Co<sub>3</sub>Pd (P-6m2) by revPBE → density of states N(E) averaged over approximately E<sub>F</sub> ± 0.2 eV 0.959 states/eV per atom, average v<sub>F</sub> 3.032 10⁵ m/s, spin polarization P close to the Fermi level -67.85 %, maximum atom-resolved spin moment 1.799 μ_B